First-principles data

| crystal | symmetry | theory | nearest neighbours (P–F) [Å] | nearest neighbours (P–O) [Å] |
|---|---|---|---|---|
| POF | Pna2₁ | r2SCAN+rVV10 | 1.58 | 1.61 |